We ran r2SCAN on monoclinic Ba₅Al in C2/m and found that its elastic constant C44 is 8.3 GPa, its elastic constant C55 is 4.6 GPa, its elastic constant C66 is 8.3 GPa, its elastic constant C15 is 0.3 GPa, its elastic constant C25 is -1.9 GPa and its elastic constant C35 is 1.0 GPa.

We ran r²SCAN+rVV10 on monoclinic ordered Ba₀.₅Ca₀.₅Te in C2/m and found that its elastic constant C44 is 19.1 GPa, its elastic constant C55 is 24.1 GPa, its elastic constant C66 is 31.7 GPa, its elastic constant C15 is -4.8 GPa, its elastic constant C25 is -8.0 GPa and its elastic constant C35 is 11.1 GPa.

We ran r2SCAN on rhombohedral KScS₂ in R-3m and found that its elastic constant C11 is 107 GPa, its elastic constant C12 is 29.5 GPa, its elastic constant C13 is 28.4 GPa, its elastic constant C33 is 97.1 GPa, its elastic constant C44 is 33.8 GPa and its elastic constant C14 is 10.8 GPa.

We ran r2SCAN on monoclinic TiTa₅C₄ in C2/m and found that its elastic constant C46 is -22.3 GPa.

When monoclinic CsSbS₆ in P2₁/c is calculated with r²SCAN+rVV10, the elastic constant C11 is 27.3 GPa, the elastic constant C12 is 7.6 GPa, the elastic constant C13 is 10.6 GPa, the elastic constant C22 is 23.0 GPa, the elastic constant C23 is 11.5 GPa and the elastic constant C33 is 32.1 GPa.

When SrSe2O5 in P-1 is calculated with r2SCAN, the elastic constant C44 is 18.6 GPa, the elastic constant C55 is 13.8 GPa, the elastic constant C66 is 20.4 GPa, the elastic constant C14 is 0.4 GPa, the elastic constant C15 is -4.5 GPa and the elastic constant C16 is -0.5 GPa.

When triclinic C₁₂H₁₂CdN₄O₅S in P-1 is calculated with r²SCAN+rVV10, the elastic constant C44 is 3.6 GPa, the elastic constant C55 is 4.5 GPa, the elastic constant C66 is 6.0 GPa, the elastic constant C14 is 0.7 GPa, the elastic constant C15 is -2.5 GPa and the elastic constant C16 is 0.4 GPa.

We ran r2SCAN on NdB4 in P4/mbm and found that its elastic constant C11 is 435 GPa, its elastic constant C12 is 65.6 GPa, its elastic constant C13 is 46.4 GPa, its elastic constant C33 is 435 GPa, its elastic constant C44 is 139 GPa and its elastic constant C66 is 151 GPa.

When tetragonal Y₃CoNi₂ in P4/mmm is calculated with r2SCAN, the elastic constant C11 is 160 GPa, the elastic constant C12 is 47.8 GPa, the elastic constant C13 is 44.1 GPa, the elastic constant C33 is 165 GPa, the elastic constant C44 is 36.2 GPa and the elastic constant C66 is 39.6 GPa.

When Sc2Co3Rh in P63/mmc is calculated with r2SCAN, the elastic constant C11 is 238 GPa, the elastic constant C12 is 130 GPa, the elastic constant C13 is 90.7 GPa, the elastic constant C33 is 231 GPa and the elastic constant C44 is 41.8 GPa.

When orthorhombic CaAuInAl in Amm2 is calculated with r2SCAN, the elastic constant C44 is 36.4 GPa, the elastic constant C55 is 45.5 GPa and the elastic constant C66 is 65.1 GPa.

When Mg2Cu2In in C2/m is calculated with r2SCAN, the elastic constant C11 is 89.9 GPa, the elastic constant C12 is 47.4 GPa, the elastic constant C13 is 60.5 GPa, the elastic constant C22 is 149 GPa, the elastic constant C23 is 60.6 GPa and the elastic constant C33 is 103 GPa.

We ran r²SCAN+U on rhombohedral FeSb₃(PO₄)₆ in R3 and found that its elastic constant C11 is 134 GPa, its elastic constant C12 is 19.7 GPa, its elastic constant C13 is 53.0 GPa, its elastic constant C33 is 117 GPa, its elastic constant C44 is 55.3 GPa and its elastic constant C14 is -9.4 GPa.

We ran r2SCAN on YAgW2O8 in C2/m and found that its elastic constant C44 is 25.0 GPa, its elastic constant C55 is 57.4 GPa, its elastic constant C66 is 45.6 GPa, its elastic constant C15 is 11.8 GPa, its elastic constant C25 is 9.5 GPa and its elastic constant C35 is 3.2 GPa.

When monoclinic Y₄Pd₃Pt in Pm is calculated with r2SCAN, the elastic constant C44 is 37.6 GPa, the elastic constant C55 is 29.4 GPa, the elastic constant C66 is 40.4 GPa, the elastic constant C15 is 1.1 GPa, the elastic constant C25 is 0.3 GPa and the elastic constant C35 is -0.3 GPa.

We ran r2SCAN on triclinic BaCu₂SiSeS₃ in P1 and found that its elastic constant C45 is 2.8 GPa, its elastic constant C46 is 2.0 GPa and its elastic constant C56 is 3.1 GPa.